With r2SCAN, we obtain for ZnBe2CrN4 in Pc, #7 a cell volume per atom of 9.1 Å³ per atom.